Computed values

## c-In$_{2}$O$_{3}$, Cd at the In position (Cd$_{\mathrm{In}}$), charge +1, spin 1, on the In site with 6 O at a mean 2.19 Å, about C2 symmetry, nucleus: In with 6 O at 2.12 to 2.29 Å, 2.29 Å from the atom with the most spin, mean of 2 alike
DFT-HSE06 results
remark: a lower, rearranged state exists; the isotropic part lacks core polarization
isotropic hyperfine coupling constant a$_{iso}$ for ¹¹⁵In: -30.1 MHz
¹¹⁵In anisotropic HF coupling A$_{aniso}$ (A∥ = A$_{iso}$ + 2A_aniso): -0.81 MHz